First-principles data

Task: estimate the r2SCAN ΔSCF on r2SCAN+rVV10 geometries result for a surface Ga atom (bonded to 3 O, and to N of the adsorbate; 1.1 Å below the adsorbate-free surface's top heavy atom) beside reacted SiH3(NiPr2) (split into C6H16NSi (on Ga and O) and H (on Zn)) on bare, unpassivated amorphous InGaZnO4 (coverage 0.86 × 10¹⁴ cm⁻²) (remark: its lab check passed, but had no case like this; one small patch, and a learned potential made the glass; its calibration, in a metal, may not carry over; other products may be lower).
Answer: core-level Ga 2p3/2 binding energy (from the vacuum level of the adsorbate-free surface, calibrated to one measured line) 1124.01 eV